First-principles data

According to r²SCAN, orthorhombic ScTiW [Imma, #74] has a density of 8.081 g/cm^3, an average nearest-neighbor distance ⟨d_NN⟩ of 2.823 Å, a unit-cell parameter a of 5.255 Å, a cell parameter along the b axis of 5.633 Å, a unit cell dimension c of 7.682 Å and an average of the 16 shortest interatomic distances from the Sc site of 3.226 Å. According to DFT-LDA, orthorhombic V₂NbMoSi₄ [Pmm2, #25] (remark: doubtful: it includes the strain energy of another functional's geometry) has a ΔE_f of -0.35 eV atom⁻¹. When GeO2 (phase not stated) is measured, the density is 4.25 g/cm³. According to r²SCAN, orthorhombic GeO₂ [Ama2, #40] has a density of 3.543 g/cm^3, an average nearest-neighbor distance ⟨d_NN⟩ of 1.746 Å, a unit-cell parameter a of 8.609 Å, a unit cell dimension c of 5.081 Å and an average of the 4 shortest interatomic distances from the Ge site of 1.747 Å. At the GGA-PBEsol level, monoclinic In₃Al₂GaP₅Bi [Cm, #8] shows a transverse sound velocity v_t of the polycrystalline aggregate of 2.618 km/s and an elastic Debye temperature θ_D of 299.6 K. According to PET-OMat-S (machine-learned potential), hexagonal AuAg₄In₃ [P6̄m2, #187] (remark: without LO-TO splitting) has a top zone-centre optical mode of 153 cm⁻¹. At the r²SCAN level, tetragonal MgCuGa [I4mm, #107] (cell parameters taken from MgPdGa) shows a DOS near E_F (about ±0.2 eV) of 0.328 states/eV per atom, a mean magnitude of the group velocity on the Fermi surface of 9.509 10⁵ m/s, a free-carrier plasma energy averaged over all directions of 7.992 eV, a Drude ħω_p (ab-plane component) of 8.518 eV, a c-axis unscreened plasma energy of 6.820 eV and a direction-averaged ρλ of 9.119 10⁻¹⁶ Ω m². According to optB88-vdW, GaAl3AsSb3 [P3m1] (+2.4% uniaxial strain along [0001]) has a strain energy of 5.231 meV/atom and a uniaxial stress (+ tensile, − compressive) of 2.360 GPa. According to MACE-MPA-0 (machine-learned potential), tetragonal SrAuZn₂Ga [I4mm, #107] (remark: without LO-TO splitting) has a top zone-centre optical mode of 152 cm⁻¹. At the GGA-PBEsol level, trigonal CsLiPtF₆ [P312, #149] (cell parameters taken from RbLiPtF₆) (remark: without LO-TO splitting) shows a top zone-centre optical mode of 594 cm⁻¹. At the PET-OMat-S (machine-learned potential) level, cubic MgNiCuSn [F4̄3m, #216] shows a bulk modulus B_0 of 98 GPa. At the r²SCAN level, cubic Al₂ScZn [F4̄3m, #216] (cell parameters taken from Mg₂ScZn) shows an average nearest-neighbor distance ⟨d_NN⟩ of 2.941 Å and an average of the 8 shortest interatomic distances from the Al site of 2.941 Å. According to HSE, Ta3Ir [Pm-3n] has a Hill-averaged Poisson ratio of 0.268, a longitudinal sound speed in the polycrystalline material of 5.042 km/s, a transverse sound velocity v_t of the polycrystalline aggregate of 2.837 km/s and an elastic Debye temperature θ_D of 366.1 K. At the TPSS level, B19 TiAu martensite ((100) plane strained biaxially by -3%, remaining dimensions unchanged) shows a magnetization M of 0.43 μ_B/atom. At the DFT-LDA level, NbPt [P4/nmm] shows a ΔE_f of -0.42 eV atom⁻¹. At the r2SCAN+D4 level, Cs4Au2PAs [Amm2] (remark: doubtful) shows an orientationally averaged electronic relative permittivity ε_r,∞ of 6.308 and a long-wavelength index of refraction (isotropic average) of 2.511. According to PET-OMat-S (machine-learned potential), tetragonal ordered Cd₀.₆Hg₀.₄Se [I4̄m2, #119] has an atomic volume of 30.3 Å3/atom.